Calculated properties

r2SCAN+rVV10 predicts that a vacuum-separated Hf0.5Zr0.5O2 (-101) slab containing 8 cation layers and constructed from the monoclinic structure (space group P21/c) (Hf and Zr occupying alternate planes, -3% equibiaxial strain, adsorbate-free) (remark: not checked against measurements) has a spacing between cation layers 1 and 2 (counted from the surface, mean of both faces) of 1.917 Å, a spacing between cation layers 2 and 3 (counted from the surface, mean of both faces) of 2.080 Å, a spacing between cation layers 3 and 4 (counted from the surface, mean of both faces) of 2.086 Å and a spacing between cation layers 4 and 5 (counted from the surface, mean of both faces) of 2.048 Å.

r2SCAN+rVV10 gives a free-standing (001) film of 6 cation layers cut from monoclinic (P21/c) HfO2 (at -1.5% biaxial strain, bare) (remark: not checked against measurements) a spacing between cation layers 1 and 2 (counted from the surface, mean of both faces) of 2.666 Å, a spacing between cation layers 2 and 3 (counted from the surface, mean of both faces) of 2.659 Å and a spacing between cation layers 3 and 4 (counted from the surface, mean of both faces) of 2.654 Å.

r2SCAN+rVV10 gives a vacuum-separated ZrO2 (011) slab containing 8 cation layers and constructed from the monoclinic structure (space group P21/c) (1 O_ads (peroxide)/38 Å² on each face) (remark: not checked against measurements) a spacing between cation layers 1 and 2 (counted from the surface, mean of both faces) of 1.403 Å, a spacing between cation layers 2 and 3 (counted from the surface, mean of both faces) of 2.190 Å, a spacing between cation layers 3 and 4 (counted from the surface, mean of both faces) of 1.544 Å and a spacing between cation layers 4 and 5 (counted from the surface, mean of both faces) of 2.151 Å.

r2SCAN+rVV10 gives a (10-10) slab in vacuum with 6 cation layers cleaved from bulk wurtzite GaN (space group P6_3mc) (2×1 supercell, 2 H2O adsorbed on each surface per 33 Å² cell) (remark: not checked against measurements) a spacing between cation layers 1 and 2 (counted from the surface, mean of both faces) of 2.763 Å, a spacing between cation layers 2 and 3 (counted from the surface, mean of both faces) of 2.756 Å and a spacing between cation layers 3 and 4 (counted from the surface, mean of both faces) of 2.756 Å.

r2SCAN+rVV10 predicts that a free-standing (110)-cut membrane of rutile-structured TiO2 (P42/mnm) comprising 6 cationic layers (surface cell: 2 × 1, adsorbates: none) (remark: not checked against measurements) has a spacing between cation layers 1 and 2 (counted from the surface, mean of both faces) of 3.251 Å, a spacing between cation layers 2 and 3 (counted from the surface, mean of both faces) of 3.322 Å and a spacing between cation layers 3 and 4 (counted from the surface, mean of both faces) of 3.233 Å.

r2SCAN+rVV10 gives a substrate-free film with 6 layers of cations cut parallel to (001) from a theta-phase Al2O3 crystal (C2/m) (hkl for a 11.8 × 2.9 × 5.6 Å cell, ε_biax = -2%, bare) (remark: not checked against measurements) a spacing between cation layers 1 and 2 (counted from the surface, mean of both faces) of 2.729 Å, a spacing between cation layers 2 and 3 (counted from the surface, mean of both faces) of 2.849 Å and a spacing between cation layers 3 and 4 (counted from the surface, mean of both faces) of 2.654 Å.

r2SCAN+rVV10 gives a (10-10) slab in vacuum with 6 cation layers cleaved from bulk wurtzite AlN (space group P6_3mc) (2×1 supercell, 2 HCl adsorbed on each surface per 31 Å² cell) (remark: not checked against measurements) a spacing between cation layers 1 and 2 (counted from the surface, mean of both faces) of 2.694 Å, a spacing between cation layers 2 and 3 (counted from the surface, mean of both faces) of 2.687 Å and a spacing between cation layers 3 and 4 (counted from the surface, mean of both faces) of 2.687 Å.